Calculated properties

Mg₂Si₃ (space group Pnnm, #58) by PBEsol (remark: doubtful) => near-Fermi-level density of states (DOS, window half-width ≈ 0.2 eV) 0.459 states/eV per atom
Ti₃GaB (space group Pm3̄m, #221) by optB88-vdW => lowest Γ-point phonon frequency excluding acoustic modes (imaginary reported as negative) 144.0 cm⁻¹
Ge₅SSe₃Te (space group I4mm, #107) by r2SCAN => theoretical bandgap 0.36 eV
VNiSi (space group P6₃/mmc, #194) by PBEsol => density 6.510 g/cc, ⟨d_NN⟩ 2.387 angstrom, lattice constant a 3.955 angstrom, cell parameter along the c axis 5.186 angstrom, mean distance d_avg of the 14 nearest atoms from the V site 2.621 angstrom
InGaAlAs₃ (space group P3m1, #156) by r2SCAN0 => theoretical bandgap 1.92 eV
La₄AuAl (space group P4/mmm, #123) by r2SCAN => average volume per atom 29.5 Å3/atom
rhombohedral Al₄C₃ (space group R3̄m, #166), (112̄0)-plane biaxial strain: +1.5% by HSE06 => theoretical bandgap 2.03 eV; vs experiment: unstrained Al4C3 (R-3m): band gap = 3.0 eV (approximate value)
TiGaSb (space group P4/nmm, #129) by OFR2 => near-Fermi-level density of states (DOS, window half-width ≈ 0.4 eV) 0.790 states/eV per atom
Pd7Li (space group Fm-3m), on the lattice of Pd7Ni by PBEsol+DMFT => largest lasting magnetic moment of any d shell in the paramagnetic regime 0.108 μ_B, maximum equal-time d-shell moment 0.703 μ_B, quasi-particle mass in units of the bare band mass 1.220
Y₂SnN₂ (space group I4/mmm, #139) by PBEsol => near-Fermi-level density of states (DOS, window half-width ≈ 0.2 eV) 0.159 states/eV per atom, Voigt–Reuss–Hill shear modulus 52.42 GPa, polycrystalline Young's modulus (Hill) 134.7 GPa, second-order elastic constant C11 260.1 GPa, second-order elastic constant C12 79.96 GPa, second-order elastic constant C13 43.98 GPa
LiVTe₂ (space group P6₃/mmc, #194), (0001)-plane biaxial strain: +1% by PBEsol+DMFT => largest lasting magnetic moment of any d shell in the paramagnetic regime 0.554 μ_B, maximum equal-time d-shell moment 2.127 μ_B
Ga₄NP₂As (space group I4̄2m, #121), +5.4% [110]/[001] shear strain by DD-r2SCANH => theoretical bandgap 1.40 eV